Computed values

the gas-phase dissociation ZnH(NEtMe) → ZnH + NEtMe; PBE0-D3(BJ)//ωB97X-D3(BJ) (remark: not checked against measurements); dissociation energy at 0 K: 2.83 eV
KAu4Sn2 (I-4c2, #120), cell and coordinates from the r²SCAN meta-GGA; HSE06; average carrier speed at the Fermi level: 9.42 ×10⁵ m/s